Simulation summary

SrCa2BiN in #123 by r2SCAN+rVV10 → computed smallest direct gap including spin–orbit coupling (SOC) 0.18 eV
C2H8AuBrN4S2 in C2/c by r2SCAN+rVV10 → computed smallest direct gap including spin–orbit coupling (SOC) 2.96 eV
LaTiTaO6 in #33 by r2SCAN → computed smallest direct gap including spin–orbit coupling (SOC) 3.45 eV
Rb2PdBi2 in Cmcm by r2SCAN+rVV10 → computed smallest direct gap including spin–orbit coupling (SOC) 0.81 eV